DFT results

r2SCAN on r2SCAN+rVV10 geometries run on monoclinic ZrO2(-111) hydroxylated to 4.5 bridged OH groups/nm², surface O atom (bonded to 2 Zr, and to C of the adsorbate; 0.6 Å below the adsorbate-free surface's top heavy atom) beside intact adsorbed CF3COOH, surface coverage 0.75 nm⁻² (remark: at best metastable, as a reacted form is lower; a bond of the surface opens) finished: ground-state q_Bader(O) = -1.29 e, Q_Bader of O (final state, incl. core-hole charge) = -0.77 e
DFT (r2SCAN) run on monoclinic Ga2O3, Li_Ga–In_Ga pair, charge state -2, at the Ga site coordinated by 6 O at 1.94–2.07 Å finished: Bader atomic charge at a single O site (distance to defect centre: 1.4 Å) = -1.31 e, Bader atomic charge at a single O site (distance to defect centre: 1.5 Å) = -1.31 e, Bader atomic charge at a single O site (distance to defect centre: 2.4 Å) = -1.31 e, Bader atomic charge at a single O site (distance to defect centre: 2.6 Å) = -1.30 e, Bader atomic charge at a single Ga site (distance to defect centre: 2.6 Å) = 1.99 e, O Bader charge averaged over 2 atoms located 2.7 Å from the center of the defect = -1.31 e
r2SCAN on r2SCAN+rVV10 geometries run on bare monoclinic-phase HfO2 (-111) substrate, surface O atom (bonded to 2 Hf, and to Ti of the adsorbate; level with the adsorbate-free surface's top heavy atom) beside reacted TiI4 (split into I3Ti (on Hf and O) and I (on Hf)), surface coverage 0.76 nm⁻² (remark: other products may be lower) finished: ground-state q_Bader(O) = -1.26 e, Q_Bader of O (final state, incl. core-hole charge) = -0.81 e
DFT (r2SCAN) run on metal-insulator-metal stack (monoclinic HfO2(010), W(110) electrodes, O excess of 5.6 atoms/nm²), O atom (bonded to 2 Hf at 2.05 to 2.17 Å and 2 W at 2.08 to 2.34 Å; 2.4 Å from the defect's centre; 1.8 Å into the monoclinic HfO2(010) from the electrode's outer plane) at interstitial H (1.3 Å outside the electrode's outer plane) in a stack (remark: one small model of the interface) finished: q_Bader(O) in the ground state = -1.30 e, electron gain on the core-hole atom in bands within about 1 eV of the Fermi level = -0.01
r2SCAN on r2SCAN+rVV10 geometries run on (101) surface of α-cristobalite SiO2 with a single-silanol density of 4.9 nm⁻², O atom (in C2H7NOSb; bonded to H and Sb; accepting an H bond from O) of the adsorbed product of the step O-Sb(NMe2)2* + H2O → O-Sb(NMe2)(OH)* + HNMe2 (earlier: Sb(NMe2)3 binds at O-H and loses NMe2 as HNMe2), surface coverage 0.61 nm⁻² (remark: the product may have lower forms) finished: ground-state q_Bader(O) = -1.26 e
r2SCAN on r2SCAN+rVV10 geometries run on α-Al2O3 (0001) (hydroxylated, bridging OH: 15.3 nm⁻²), surface O atom (bonded to Al, and to W of the adsorbate; 0.7 Å above the adsorbate-free surface's top heavy atom) beside the adsorbed product of the step O-H* + WCl5 → O-WCl4* + HCl, surface coverage 0.73 nm⁻² (remark: the product may have lower forms) finished: ground-state q_Bader(O) = -1.01 e, Q_Bader of O (final state, incl. core-hole charge) = -0.66 e
DFT (r2SCAN) run on ZB InP, P_In–O_P pair, charge +1, atom: O with 3 In at 2.17 Å, part of the defect finished: O Bader charge q (ground state) = -1.11 e
r2SCAN on r2SCAN+rVV10 geometries run on CH3-terminated Si(111) (one CH3 per surface Si atom), O atom (in HO2Ru; bonded to Ru, and to 2 Si of the surface) of reacted RuO4 (split into HORu (with H from the slab, on C) and 3 × O (on Si)), surface coverage 0.87 nm⁻² (remark: other products may be lower) finished: ground-state q_Bader(O) = -1.58 e, Q_Bader of O (final state, incl. core-hole charge) = -0.98 e, adsorbate's uptake of Bader electrons in response to core ionisation (overstates the charge transfer) = 0.33
r2SCAN on r2SCAN+rVV10 geometries run on clean Pd(111), O atom (bonded to C; O-C 1.14 Å; one of 3 alike) of intact adsorbed Mo(CO)6, surface coverage 0.95 nm⁻² (remark: at best metastable, as a reacted form is lower; a charge-transfer final state, so the main line may lie higher) finished: Q_Bader of O (final state, incl. core-hole charge) = -0.71 e, adsorbate's uptake of Bader electrons in response to core ionisation (overstates the charge transfer) = 0.85
DFT (r2SCAN) run on HfZrO4 (Pc), Ta_Hf–Si_Hf pair, polar orthorhombic phase, alternating Hf/Zr (001) layers, charge state +1 finished: q_Bader(O) for one atom 2.9 Å from the defect center (higher of 2 distinct values at this distance) = -1.29 e, O Bader charge averaged over 2 atoms located 3.2 Å from the center of the defect = -1.31 e, Bader atomic charge at a single O site (distance to defect centre: 3.4 Å) = -1.31 e, Bader atomic charge at a single O site (distance to defect centre: 3.7 Å) = -1.47 e, Bader atomic charge at a single O site (distance to defect centre: 3.9 Å) = -1.28 e, Bader atomic charge at a single O site (distance to defect centre: 4.1 Å) = -1.34 e
DFT (r2SCAN) run on A-La2O3, V_O–Y_La pair, charge state +2, at the O site coordinated by 4 La at 2.37–2.45 Å finished: O Bader charge averaged over 3 atoms located 2.0 Å from the center of the defect = -1.40 e, La Bader charge averaged over 3 atoms located 3.2 Å from the center of the defect = 2.06 e, O Bader charge averaged over 3 atoms located 3.3 Å from the center of the defect = -1.44 e, O Bader charge averaged over 3 atoms located 3.9 Å from the center of the defect = -1.43 e, La Bader charge averaged over 4 atoms located 4.0 Å from the center of the defect = 2.10 e, La Bader charge averaged over 2 atoms located 4.7 Å from the center of the defect = 2.10 e
r2SCAN on r2SCAN+rVV10 geometries run on hydroxylated anatase TiO2(001), with 4.7 terminal OH per nm², O atom (in C2H3O2; bonded to C; accepting 2 H bonds from O) of the adsorbed product of the step OH* + AcOH → OAc* + H2O, coverage 0.78 per nm² (remark: the real surface's full reconstruction is left out; the product may have lower forms) finished: ground-state q_Bader(O) = -1.21 e, Q_Bader of O (final state, incl. core-hole charge) = -0.70 e, adsorbate's uptake of Bader electrons in response to core ionisation (overstates the charge transfer) = 0.25
r2SCAN on r2SCAN+rVV10 geometries run on bare Cu(111), O atom (bonded to C and Ti; one of 2 alike) of intact adsorbed Ti(OMe)4, coverage 1.14 per nm² finished: ground-state q_Bader(O) = -1.11 e, spread of the O 1s initial-state shifts across like atoms (highest minus lowest) = 0.24 eV
DFT (r2SCAN) run on cubic Y2O3 (Ia-3), Hf on Y's site next to Si on Y's site, charge -2, on the Y site with 6 O at 2.25 to 2.33 Å and the Y site with 6 O at 2.28 Å finished: Bader atomic charge at a single O site (distance to defect centre: 2.0 Å) = -1.36 e, Bader atomic charge at a single O site (distance to defect centre: 2.1 Å) = -1.40 e, Bader atomic charge at a single O site (distance to defect centre: 2.3 Å) = -1.58 e, Bader atomic charge at a single Y site (distance to defect centre: 2.9 Å) = 2.20 e, Bader charge on a single O atom at 3.2 Å from the defect centre, the lower of 2 distinct values there = -1.59 e, mean Bader charge on the 2 O atoms in the higher-valued of 2 groups at 3.2 Å from the defect centre = -1.44 e
r2SCAN on r2SCAN+rVV10 geometries run on bare GaAs (110) substrate, O atom (bonded to C; one of 2 alike) of intact adsorbed CoCp(CO)2, surface coverage 0.74 nm⁻² (remark: less sure, as electrons probably drifted into a level that the hole pulls down) finished: Q_Bader of O (final state, incl. core-hole charge) = -0.71 e, adsorbate's uptake of Bader electrons in response to core ionisation (overstates the charge transfer) = 0.31
r2SCAN on r2SCAN+rVV10 geometries run on AlN(0001), with OH on three in four of the top Al atoms and H2O on the rest, surface O atom (bonded to H and Al; accepting an H bond from N, donating an H bond to O; level with the adsorbate-free surface's top heavy atom) beside reacted NH3 (turned into NH4 (with H from the slab, with no bond to the surface)), coverage 1.00 per nm² (remark: the slab has an unscreened polarization field; the surface is metastable, as it has a lower form; other products may be lower) finished: ground-state q_Bader(O) = -1.48 e, Q_Bader of O (final state, incl. core-hole charge) = -0.87 e
DFT (r2SCAN) run on amorphous Al2O3 layer between (110)-oriented tungsten electrodes with an additional 6.2 oxygen atoms per square nanometre, O atom (bonded to 2 Al at 1.84 to 1.88 Å and 2 W at 2.14 to 2.23 Å; 2.8 Å from the defect's centre; 1.7 Å into the amorphous Al2O3 from the electrode's outer plane) at H on O's site (1.5 Å into the amorphous Al2O3 from the electrode's outer plane) in a stack (remark: one small model of the interface; the stack has a lower, rebuilt form; includes a wider rearrangement of the stack; atoms move off their sites) finished: q_Bader(O) in the ground state = -1.55 e, electron gain on the core-hole atom in bands within about 1 eV of the Fermi level = -0.01
r2SCAN on r2SCAN+rVV10 geometries run on hydroxylated wurtzite ZnO(0001), with 5.6 bridging OH per nm², O atom (in C3H10NOSn; bonded to H and Sn, and to Zn of the surface) of the adsorbed product of the step O-SnMe(NMe2)2* + H2O → O-SnMe(NMe2)(OH)* + HNMe2 (earlier: SnMe(NMe2)3 binds at O-H and loses NMe2 as HNMe2), coverage 0.92 per nm² (remark: the slab has an unscreened polarization field; the product may have lower forms) finished: ground-state q_Bader(O) = -1.29 e, Q_Bader of O (final state, incl. core-hole charge) = -0.85 e, adsorbate's uptake of Bader electrons in response to core ionisation (overstates the charge transfer) = 0.28
r2SCAN on r2SCAN+rVV10 geometries run on amorphous InGaZnO4 with a surface OH density of 6.9 nm⁻², surface O atom (bonded to Ga and In, and to Zr of the adsorbate; 0.4 Å below the adsorbate-free surface's top heavy atom) beside reacted Zr(NEtMe)4 (turned into C12H33N4Zr (with H from the slab, on Ga and O)), surface coverage 0.43 nm⁻² (remark: one small patch, and a learned potential made the glass; the surface is metastable, as it has a lower form; other products may be lower) finished: ground-state q_Bader(O) = -1.28 e, Q_Bader of O (final state, incl. core-hole charge) = -0.80 e
DFT (r2SCAN) run on rhombohedral perovskite LaAlO3, V_O–Hf_Al pair, charge state +1 (remark: the vacancy's electrons may be shared out unevenly) finished: O Bader charge averaged over 2 atoms located 3.4 Å from the center of the defect = -1.57 e, La Bader charge averaged over 2 atoms located 4.0 Å from the center of the defect = 2.15 e
r2SCAN on r2SCAN+rVV10 geometries run on amorphous Ta2O5 with a surface OH density of 4.7 nm⁻², surface O atom (bonded to 2 Ta; 2.0 Å below the adsorbate-free surface's top heavy atom) beside the adsorbed product of the step O-H* + O-AlMe2* → (O)2AlMe* + CH4 (earlier: AlMe3 monomer binds at O-H and loses Me as CH4), surface coverage 0.79 nm⁻² (remark: one small patch, and a learned potential made the glass; the surface is metastable, as it has a lower form; the product may have lower forms) finished: ground-state q_Bader(O) = -1.17 e, Q_Bader of O (final state, incl. core-hole charge) = -0.72 e
DFT (r2SCAN) run on orthorhombic Hf0.5Zr0.5O2 between W(001) electrodes, O atom (bonded to 2 Hf at 2.09 to 2.10 Å and 2 Zr at 2.16 to 2.49 Å; 2.4 Å from the defect's centre; 3.5 Å into the orthorhombic Hf0.5Zr0.5O2 from the electrode's outer plane that the polarization points towards) at an O vacancy (4.1 Å into the orthorhombic Hf0.5Zr0.5O2 from the electrode's outer plane that the polarization points towards) in a stack (remark: one small model of the interface) finished: q_Bader(O) in the ground state = -1.39 e, electron gain on the core-hole atom in bands within about 1 eV of the Fermi level = 0.00